Simulation summary

r2SCAN predicts that a Ga atom (bonded to 4 O at 1.81 to 1.88 Å) (the 4th highest in coupling of 4 such) in amorphous InGaZnO4 of low density (5.24 g/cm³) (defect-free, quenched sample 3) (remark: such values missed their lab check; a learned potential made the glass) has a ⁷¹Ga quadrupolar coupling constant C_Q of -12.5 MHz and a quadrupolar asymmetry parameter ηQ of 0.75.